Computed values

r2SCAN+rVV10 run on rutile TiO2 with 2 Sc for Ti and 1 W for Ti in 16 formula units, lowest arrangement found, stress-free, space group Cm (remark: not checked against measurements; the rutile cell can't hold a distortion that may lower it) finished: average Ti bond length = 1.954 angstrom, shortest Ti bond length = 1.812 angstrom, ECN of Ti = 5.9, maximum deviation of titanium from its ideal crystallographic position = 0.12 angstrom, average W bond length = 1.911 angstrom, shortest W bond length = 1.896 angstrom
r2SCAN+rVV10 run on aluminum- and vanadium-doped TiO₂ anatase (1 Al and 1 V in place of titanium in 16 formula units), lowest arrangement found, stress-free, space group Pm (remark: not checked against measurements) finished: average Ti bond length = 1.941 angstrom, shortest Ti bond length = 1.831 angstrom, ECN of Ti = 5.9, maximum deviation of titanium from its ideal crystallographic position = 0.14 angstrom, average Al bond length = 1.909 angstrom, shortest Al bond length = 1.878 angstrom